With rev-vdW-DF2, we obtain for CH3O adsorbed on Ir(211) precovered with 1.6 acac per nm² (1.82 nm² cell, acac: acetylacetonate) (remark: the layer has a lower arrangement that the search missed; the search may have missed a lower arrangement of the layer) a closest O(ads)–Ir(surf) contact of 2.09 Å, a C–H bond length in the adsorbate of 1.10 Å and a C–O bond length in the adsorbate of 1.44 Å.